Calculations on Ca3LaY3Te8 [R-3m, rhombohedral] with HSE06 yield a DOS within ~0.4 eV of EF of 0.290 states/eV per atom. With PBEsol, we obtain for a neutral Ge vacancy (V_Ge) (site 2 of 2) in ordered Ge0.25Si0.75 [P31m, trigonal] (supercell size: 72 atoms, chemical potential limit: Si-rich) (remark: doubtful) a formation energy of 3.16 eV. Calculations on GeSb2Te4 [R3m] with r2SCAN+rVV10 yield a cell volume per atom of 31.3 Å³/atom. With HSE06, we obtain for a (11-20) slab of AgInSe2 [R3m, rhombohedral] (6.5 Å thick) (remark: doubtful: this k-mesh is coarse for a metal) a CBM depth below vacuum of 4.42 eV. With PBEsol, we obtain for Al5N3As2 [C2] a formation energy from the elements of -0.84 eV per atom. With r2SCAN, we obtain for a Ga atom occupying a Sn lattice site (Ga_Sn) in a sheet of ZrSnSe4 (Ga doping level: 25%) a DOS within ~0.4 eV of EF of 0.371 states/eV per atom. With optB88-vdW, we obtain for neutral interstitial H (H_i) in Mg14YSn [P-6m2, hexagonal] (32-atom cell, μi = μi(pure element)) (remark: doubtful: it includes the strain energy of another functional's geometry) a formation energy of -0.42 eV. With PBEsol, we obtain for Sc3AlAs4S16 [I-4, tetragonal] a highest Γ-point phonon frequency of the simulation cell of 455.9 cm⁻¹. Calculations on a (010) slab of TiNiGe [Pnma, orthorhombic] (7.4 Å thick) with r2SCAN yield a work function Φ of 4.46 eV. With r2SCAN+rVV10, we obtain for a sheet of Ta2CrSe6 [C2/m] (2 layers) a work function Φ of 5.02 eV. Calculations on a neutral Co interstitial (Co_i) in HfCoAl2 [P4/mmm, tetragonal] (32-atom cell, μi = μi(pure element)) with PET-OMat-S (machine-learned potential) yield a formation energy of 2.33 eV. Calculations on the (100) surface of Zr6PtPd [I4/mmm] (11.7 Å film) with MACE-MPA-0 (machine-learned potential) yield a γ_surf of 1.45 J m⁻².